Calculated properties

Calculations on the gas-phase dissociative ionization e⁻ + CoH(iPr-amd) → Co(iPr-amd) + H⁺ + 2 e⁻ (iPr-amd: N,N'-diisopropylacetamidinato) with r²SCAN-D4//ωB97X-D3(BJ) (remark: not checked against measurements) yield a 0 K thermochemical threshold energy of 16.64 eV.
Calculations on an interstitial boron atom in zinc-blende ZnS (lowest-energy state along the hop path) with PBEsol (remark: a rival form or path lies close; not checked against measurements) yield a relaxation volume of the defect with charge -1, electron chemical potential at the VBM of 15.9 Å3 and a relaxation volume for q = -1, EF at the CBM of 7.2 Å3.
Calculations on BAs (F-43m) with Sn on 6.25% of the B sites (2.3×10²¹ cm⁻³) (periodic array of neutral dopants, at the undoped r2SCAN lattice, no spin-orbit coupling) with LAK on r²SCAN geometries (remark: not checked against measurements) yield a Fermi level relative to the conduction band minimum of the undoped host at the same electron concentration with a jellium background of 0.437 eV.
Calculations on tin substituting for hafnium in HfSiO4 (space group I41/amd, tetragonal) (spin state with total moment 0 μB for defect charge 0 and 1 μB for defect charge -1) with r²SCAN (remark: one charge is never the lowest (negative U); such values missed their lab check) yield an emission FWHM at 0 K for hole capture in charge state -1 of 0.63 eV.
With r²SCAN on HSE06 geometries, we obtain for an aluminum–gallium defect pair (Al(Zr)–Ga(Zr)) in m-ZrO2 (charge -1, spin 1/2, about C1 symmetry, nucleus: Zr with 7 O at 2.05 to 2.28 Å, 3.44 Å from the atom with the most spin) (remark: this charge is never the stable one) a CQ(⁹¹Zr) of -25.6 MHz and a net unpaired spin inside the atomic Voronoi polyhedron of -0.001 electrons.
Calculations on an In atom (bonded to 6 O at 2.11 to 2.44 Å) in amorphous indium-gallium oxide (1:1 In:Ga) (quenched sample no. 7, free of defects) with HSE06 on r²SCAN geometries (remark: such values missed their lab check, which had only other elements; a learned potential made the glass) yield a nuclear quadrupole interaction constant C_Q(¹¹⁵In) of 223 MHz.
Calculations on the reaction Al(CH3)3* → Al(CH3)2* + CH3* on Rh(211) precovered with 1.7 hfac per nm² (1.78 nm² cell, hfac: hexafluoroacetylacetonate) with RPBE//rev-vdW-DF2 (remark: the layer has a lower arrangement that the search missed; the layer rearranges into a higher form than its reference, and a lower one may exist; the search may have missed a lower arrangement of the layer) yield an apparent activation energy relative to the gas-phase reactant of 0.90 eV.
With B3LYP-D4/C-PCM with no outer waters, we obtain for aqueous [Ag(C3H3O4)(H2O)2] (distorted T-shaped, singlet, ligand bound by 1 carboxyl O, protonated at carboxyl O; ligand, in any protonation state: malonate) a highest vibrational wavenumber in the harmonic approximation of 3842 cm-1.
With r²SCAN+rVV10 on rescaled rev-vdW-DF2 geometries, we obtain for B at a subsurface interstitial site of the Al-terminated γ-phase TiAl(110) surface (indices of the four-atom cell, 1.5 B atoms/nm², most stable site 2.15 to 5 Å deep) (remark: the same calculation in rev-vdW-DF2 missed its lab check on pure metals; the slab may have a lower magnetic state) a boron absorption energy (gas reference: BH3 minus 3/2 H2, negative for exothermic uptake) of -0.77 eV and an energy relative to adsorbed B of -0.44 eV.
Calculations on a •N≡Si2Ga dangling bond with an added F, near the interface of Si3N4 on polar-face Al0.25Ga0.75N (d = 1.1 Å into a-Si3N4 from the metal-polar (0001) Al0.25Ga0.75N interface (#1)) with HISS (remark: one site in one model; a metastable level in HSE06; a lower structure may be missing; a nearby site is lower; a lower state of another sort isn't counted; the carrier is trapped on other atoms nearby; the same calculation in HSE06 missed its lab check) yield a trap energy ET − EV for the +1/0 transition, with respect to the Al0.25Ga0.75N valence band of 1.25 eV.
With r²SCAN, we obtain for AlN (space group F-43m, cubic) ((111)[1-10] shear loading, all other σij = 0) a ΔV/V0 at shear strain γ = 35% of -6.6 %.
With TASK on r²SCAN geometries, we obtain for SiGe (F-43m) with V on 1.56% of the Ge sites (3.7×10²⁰ cm⁻³) (ordered alloy, periodic array of neutral dopants, at the undoped r2SCAN lattice, no spin-orbit coupling) (remark: not checked against measurements) an EF depth below EV (undoped host in the RBA, same hole density p) of 0.213 eV and a density of states at the Fermi energy for a rigid-band model of the pristine host with equal hole density of 2.7e+21 per eV per cm³.
With HSE06 on r²SCAN geometries, we obtain for substitutional Ge on the Al site at the Al-core 30° Shockley partial in AlSb (space group F-43m, cubic) (Burgers vector 1/6⟨112⟩, line along ⟨110⟩, glide plane (111), core structure: glide set, with its core atoms paired along the line, one defect per 17.5 Å of line) (remark: the same calculation in r2SCAN missed its lab check in Si; includes the potential of a charged line, which depends on the cell) an Eb to the dislocation (Eb > 0 attractive), EF − E_VBM = 0.28 eV of 0.90 eV and an Eb to the dislocation (Eb > 0 attractive), EF − E_VBM = 1.35 eV of 0.73 eV.
Calculations on (0001) cleavage through a layer of substitutional Ga on Ru sites in Ru (space group P63/mmc, hexagonal) (gallium sheet concentration 3.95/nm², equivalent to 1 in every 4 primitive planar cells, neutral supercell, split at an interlayer distance of 2.13 Å) with r²SCAN (remark: r2SCAN probably overstates the clean faces' magnetism) yield a largest magnetic moment on any atom after rigid separation by 0.45 Å of 0.48 μB, a largest magnetic moment on any atom after rigid separation by 0.54 Å of 0.51 μB, a largest magnetic moment on any atom after rigid separation by 0.65 Å of 0.54 μB, a largest magnetic moment on any atom after rigid separation by 0.9 Å of 0.57 μB, a largest magnetic moment on any atom after rigid separation by 1.4 Å of 0.63 μB and a largest magnetic moment on any atom after rigid separation by 2.2 Å of 0.69 μB.
Calculations on dissociation of adsorbed CH3N(CH3)CH2CH2NCH2 into CH3N(CH3)CH2CH2NCH* and H* on Al-terminated Ni2Al3(10-11) with harmonic transition-state theory on r²SCAN+rVV10//rev-vdW-DF2 (remark: the same calculation in rev-vdW-DF2 missed its lab check on barriers) yield a 200 °C forward rate constant, log10(k/s⁻¹) of 6.2, a 300 °C forward rate constant, log10(k/s⁻¹) of 7.4, a 400 °C forward rate constant, log10(k/s⁻¹) of 8.3, a common logarithm of the rate constant of the back reaction in s⁻¹ per site, at 300 °C and unit coverages of 3.4 and a common logarithm of the reaction probability per molecule striking the surface from the gas at 300 °C of 0.0.
With HSE06 ΔSCF, we obtain for a Ga atom (bonded to 4 O at 1.81 to 1.86 Å; 3.4 Å from the defect's centre; 0.2 Å into the amorphous In3GaZn2O8 from the interface) at an O vacancy with added NH (charge +6; 0.6 Å into the amorphous In3GaZn2O8 from the interface) in a stack of a-Al2O3/a-In3GaZn2O8 stack (remark: atoms' shifts narrowly missed their lab check; one small model of the interface; includes a wider rearrangement of the stack; an unsure alignment; atoms move off their sites; the passivant doesn't stay bonded at the defect) a Ga 2p binding energy shift with respect to the same atom without the defect of 0.73 eV.